Formula & Symmetry & Case & Method & Result & lab value \\
\hline
Ag4TiSiS6 & P3 & - & r2SCAN & calculated density 5.04 g/cc; energy above the convex hull of competing phases 101 meV atom⁻¹; cohesive energy E$_{c}$ 3.77 eV per atom & - \\
La$_{2}$N$_{3}$H$_{3}$ & Fddd & - & r2SCAN & calculated density 4.59 g/cc; energy above the convex hull of competing phases 5 meV atom⁻¹; cohesive energy E$_{c}$ 4.64 eV per atom & - \\
HfSiTe & P4/nmm & - & vdW-DF-cx & calculated density 8.72 g/cc; energy above the convex hull of competing phases -37 meV atom⁻¹; electronic density of states at the Fermi level N(E$_{F}$) 0.19 per eV per atom & density 8.47 g/cm³ (calculated from lattice parameters) \\
Ba$_{12}$Lu$_{22}$AgScO$_{48}$ & P1 & - & r2SCAN & calculated density 8.50 g/cc & - \\
AuInS$_{2}$ & R$\bar{3}$m & - & r2SCAN & calculated density 7.95 g/cc; cohesive energy E$_{c}$ 3.22 eV per atom; electronic density of states at the Fermi level N(E$_{F}$) 0.263 per eV per atom & - \\
Lu7InCr12O48 & C2 & - & r2SCAN & calculated density 5.01 g/cc; energy above the convex hull of competing phases 17 meV atom⁻¹; cohesive energy E$_{c}$ 5.45 eV per atom & - \\
ErSi (erbium monosilicide) & Cmcm & - & r2SCAN & calculated density 7.79 g/cc; energy above the convex hull of competing phases -69 meV atom⁻¹; electronic density of states at the Fermi level N(E$_{F}$) 0.45 per eV per atom & density 7.852 g/cm³ (TlI type, X-ray) \\
LaSn & Pnma & - & r2SCAN & calculated density 6.64 g/cc; energy above the convex hull of competing phases -16 meV atom⁻¹; cohesive energy E$_{c}$ 4.51 eV per atom; electronic density of states at the Fermi level N(E$_{F}$) 0.66 per eV per atom & - \\
Ni$_{4}$VW$_{3}$O$_{16}$ & C2 & - & r2SCAN & calculated density 7.36 g/cc; energy above the convex hull of competing phases 32 meV atom⁻¹; cohesive energy E$_{c}$ 5.80 eV per atom & - \\
HfTi$_{5}$N$_{6}$ & C2/m & - & r2SCAN & calculated density 7.03 g/cc; energy above the convex hull of competing phases 21 meV atom⁻¹; cohesive energy E$_{c}$ 6.79 eV per atom; electronic density of states at the Fermi level N(E$_{F}$) 0.41 per eV per atom & - \\
Er2RhSi3 & Fmmm & - & r2SCAN+rVV10 & calculated density 7.82 g/cc; energy above the convex hull of competing phases 13 meV atom⁻¹; electronic density of states at the Fermi level N(E$_{F}$) 0.28 per eV per atom & - \\
Sr3Mg5Se8 & R-3m & - & r2SCAN+rVV10 & calculated density 4.43 g/cc; energy above the convex hull of competing phases 58 meV atom⁻¹; cohesive energy E$_{c}$ 4.04 eV per atom & - \\
Sc$_{3}$Ge$_{10}$SbTe$_{16}$ & P$\bar{1}$ & - & r2SCAN+rVV10 & calculated density 5.93 g/cc; cohesive energy E$_{c}$ 3.56 eV per atom & - \\
Zr$_{3}$Ga$_{2}$ & P4/mbm & - & r2SCAN & calculated density 6.86 g/cc; energy above the convex hull of competing phases -10 meV atom⁻¹; cohesive energy E$_{c}$ 5.17 eV per atom; electronic density of states at the Fermi level N(E$_{F}$) 0.66 per eV per atom & - \\
Co2B & Fddd & - & r2SCAN & calculated density 8.28 g/cc; energy above the convex hull of competing phases 8 meV atom⁻¹; cohesive energy E$_{c}$ 5.40 eV per atom; electronic density of states at the Fermi level N(E$_{F}$) 0.60 per eV per atom & Co2B (I4/mcm): density 8100 kg/m³ \\
LaMg$_{2}$Si$_{2}$ & P4/mmm & - & r2SCAN & calculated density 3.73 g/cc; energy above the convex hull of competing phases -26 meV atom⁻¹; cohesive energy E$_{c}$ 3.86 eV per atom; electronic density of states at the Fermi level N(E$_{F}$) 0.30 per eV per atom & - \\
Hg$_{8}$Cd$_{7}$PdO$_{16}$ & P2$_{1}$/c & NM calculation & HSE06 & calculated density 8.66 g/cc & - \\
SrZnAlF$_{7}$ & C2/c & - & r2SCAN & calculated density 4.50 g/cc; energy above the convex hull of competing phases 21 meV atom⁻¹; cohesive energy E$_{c}$ 4.90 eV per atom & - \\
CrTiMoO$_{8}$ & P2$_{1}$/m & - & r2SCAN+rVV10 & calculated density 3.57 g/cc; energy above the convex hull of competing phases 19 meV atom⁻¹; cohesive energy E$_{c}$ 5.69 eV per atom & - \\
ordered ScGa$_{0.5}$Al$_{0.5}$Te$_{3}$ & P2$_{1}$/m & - & r2SCAN & calculated density 4.83 g/cc; energy above the convex hull of competing phases -11 meV atom⁻¹; cohesive energy E$_{c}$ 3.79 eV per atom & - \\
CaBe2N2 & I4/mcm & - & r2SCAN & calculated density 2.73 g/cc; energy above the convex hull of competing phases -92 meV atom⁻¹; cohesive energy E$_{c}$ 5.13 eV per atom & - \\
Sr$_{6}$SnO$_{8}$ & Fm$\bar{3}$m & - & r2SCAN & calculated density 4.93 g/cc; energy above the convex hull of competing phases 31 meV atom⁻¹; cohesive energy E$_{c}$ 5.24 eV per atom & - \\
KW$_{4}$N$_{5}$ & P4/mmm & - & r2SCAN+rVV10 & calculated density 10.73 g/cc; energy above the convex hull of competing phases 230 meV atom⁻¹; cohesive energy E$_{c}$ 6.19 eV per atom; electronic density of states at the Fermi level N(E$_{F}$) 0.30 per eV per atom & - \\
Zn$_{4}$In$_{2}$O$_{7}$ & P6$_{3}$/mmc & - & r2SCAN & calculated density 6.11 g/cc; energy above the convex hull of competing phases 79 meV atom⁻¹; cohesive energy E$_{c}$ 3.99 eV per atom & - \\
CsZr$_{2}$N$_{3}$ & P$\bar{6}$m2 & - & r2SCAN & calculated density 6.26 g/cc; energy above the convex hull of competing phases 88 meV atom⁻¹; cohesive energy E$_{c}$ 5.74 eV per atom & - \\
Ru$_{2}$MnIn & I4/mmm & - & r2SCAN & calculated density 9.74 g/cc; cohesive energy E$_{c}$ 4.57 eV per atom; electronic density of states at the Fermi level N(E$_{F}$) 0.497 per eV per atom & - \\
Hg$_{2}$GeTe$_{3}$Se & P$\bar{4}$ & - & r2SCAN & calculated density 6.92 g/cc; energy above the convex hull of competing phases 26 meV atom⁻¹; cohesive energy E$_{c}$ 2.19 eV per atom & - \\
Li$_{3}$GaF$_{6}$ (lithium hexafluorogallate) & Ia$\bar{3}$ & - & r2SCAN+rVV10 & calculated density 3.44 g/cc; energy above the convex hull of competing phases 14 meV atom⁻¹; cohesive energy E$_{c}$ 4.43 eV per atom & - \\
K$_{3}$DyMgHfO$_{6}$ & P6$_{3}$22 & - & HSE06 & calculated density 5.55 g/cc; energy above the convex hull of competing phases 37 meV atom⁻¹ & - \\
RbNa$_{2}$Y$_{3}$Hg$_{6}$ & P4/nmm & - & r2SCAN+rVV10 & calculated density 8.62 g/cc; energy above the convex hull of competing phases 35 meV atom⁻¹; cohesive energy E$_{c}$ 2.11 eV per atom; electronic density of states at the Fermi level N(E$_{F}$) 0.58 per eV per atom & - \\
Ta$_{2}$VSnC$_{2}$S$_{2}$ & R$\bar{3}$m & - & r2SCAN & calculated density 8.54 g/cc; energy above the convex hull of competing phases 164 meV atom⁻¹; cohesive energy E$_{c}$ 6.30 eV per atom; electronic density of states at the Fermi level N(E$_{F}$) 0.39 per eV per atom & - \\
Ba$_{3}$Sc$_{10}$Ru$_{8}$ & P4/mmm & - & r2SCAN & calculated density 5.12 g/cc; energy above the convex hull of competing phases 55 meV atom⁻¹; cohesive energy E$_{c}$ 5.04 eV per atom; electronic density of states at the Fermi level N(E$_{F}$) 0.67 per eV per atom & - \\